skutterudite Co₂Ge₃S₃
functional: r2SCAN
net spin moment: 0.00 μB per atom

AsIO5 (C2/c), (11-2) surface
functional: r2SCAN
surface formation energy: 0.16 J/m2

Zr₄Al₂S (I4̄2d)
functional: r2SCAN
calculated E_g: 0.00 eV

ScCo₃C (Pm3̄m), (1 1 0) surface
functional: r2SCAN
electron work function: 3.96 eV

CaGe₃Se₄ (R3m)
functional: r2SCAN+rVV10
B_0: 41 GPa

SrYCuS₃ (Pnma)
functional: AMSET (on r2SCAN's bands)
electron mobility in the photodiode: 25.4 cm²/Vs
hole mobility in the photodiode: 10.5 cm²/Vs

Ca₂Sn₃O₈ (C2/m)
functional: HSE06
BTE-calculated κ_latt in the direction of easiest heat flow at 300 K (DFT-HSE06): 12.60 W/(m K)

scheelite-type ZrGeO₄
functional: G₀W₀@r2SCAN (with r2SCAN's spin-orbit coupling added)
calculated minimum direct band gap (G0W0+SOC): 6.48 eV
calculated difference between the direct and fundamental band gaps (G0W0+SOC): 0.16 eV

NaSi (C2/c)
functional: HSE06
calculated E_g: 1.68 eV

Ta₄MoC₄ (I4/m)
functional: r2SCAN
fraction of the positive contribution to thermal expansion canceled by modes with negative Grüneisen parameters at 300 K (r2SCAN): 0.00 %
r2SCAN full-QHA average linear CTE at 300 K: 5.1 ppm/°C

Nb₆GeC₃ (P2₁/m)
functional: r2SCAN
hyperbolic window width ΔE: 0.00 eV
chroma: 4
L* colour parameter: 78
red–green coordinate a*: -1
b*: 4
minimum ħω_p over polarizations: 2.10 eV

Bi₁₂GaO₂₀ (I23)
functional: r2SCAN
B_0: 60 GPa